Simulation summary

[DFT-PBEsol] Co in P63/mmc, cleavage on the (11-20) plane, cut between atomic planes 1.23 Å apart: largest atomic magnetic moment (at a rigid opening of 0.15 Å) = 1.68 μB, largest atomic magnetic moment (at a rigid opening of 0.3 Å) = 1.72 μB, largest atomic magnetic moment (at a rigid opening of 0.45 Å) = 1.76 μB, largest atomic magnetic moment (at a rigid opening of 0.56 Å) = 1.78 μB, largest atomic magnetic moment (at a rigid opening of 0.6 Å) = 1.79 μB, largest atomic magnetic moment (at a rigid opening of 0.8 Å) = 1.83 μB
[RPBE on rescaled r2SCAN geometries] HfN in No. 225, freestanding (111) thin film (t = 0.65 nm), 5 atomic layers, both faces Hf-terminated: largest atomic magnetic moment = 0.45 μB, lowest atomic magnetic moment (negative if opposed to the largest) = -0.04 μB, net sum of the atomic magnetic moments (per 5-atom cell) = 0.86 μB
[PBEsol on rescaled r2SCAN geometries] NbSi2 in P6222, free-standing 0.82 nm diameter [10-10] nanowire, 30 atoms per repeat, as Nb10Si20 (remark: its moments gain little, and may vanish with more k-points): largest atomic magnetic moment = 0.10 μB, lowest atomic magnetic moment (negative if opposed to the largest) = 0.00 μB, net sum of the atomic magnetic moments (per 30-atom cell) = 0.74 μB
[DFT-r2SCAN] CSi in No. 186, decohesion between adjacent (0001) planes, wurtzite structure, cut between atomic planes 1.90 Å apart, with Si outermost on one side and C on the other (remark: may depend on the slab's thickness): largest atomic magnetic moment (rigidly separated, far apart) = 0.44 μB
[RPBE on rescaled r2SCAN geometries] NZr in No. 225, freestanding (111) thin film (t = 3.04 nm), 23 atomic layers, both faces Zr-terminated (remark: functionals differ widely on its moments; another spin state competes): largest atomic magnetic moment = 0.30 μB, lowest atomic magnetic moment (negative if opposed to the largest) = -0.30 μB, net sum of the atomic magnetic moments (per 23-atom cell) = 0.00 μB
[DFT-r2SCAN] Ru in P63/mmc, cleavage through a sheet of Co on Ru sites in the (0001) plane, 7.9 Co per nm² or 1 per 2 primitive cells of the plane, neutral cell, cut between atomic planes 2.13 Å apart: largest atomic magnetic moment (at a rigid opening of 2.2 Å) = 2.01 μB, largest atomic magnetic moment (rigidly separated, far apart) = 1.99 μB
[r2SCAN on rescaled PBEsol geometries] Ni in No. 225, freestanding (111) thin film (t = 0.4 nm), 2 atomic layers: largest atomic magnetic moment = 0.84 μB, net sum of the atomic magnetic moments (per 2-atom cell) = 1.68 μB
[DFT-r2SCAN] Si in Fd-3m, cleavage through a sheet of P on Si sites in the (111) plane, 3.9 P per nm² or 1 per 2 primitive cells of the plane, neutral cell, cut between atomic planes 2.36 Å apart: largest atomic magnetic moment (at a rigid opening of 0.65 Å) = 0.11 μB, largest atomic magnetic moment (at a rigid opening of 0.9 Å) = 0.19 μB, largest atomic magnetic moment (at a rigid opening of 1.4 Å) = 0.24 μB, largest atomic magnetic moment (at a rigid opening of 2.2 Å) = 0.26 μB, largest atomic magnetic moment (rigidly separated, far apart) = 0.26 μB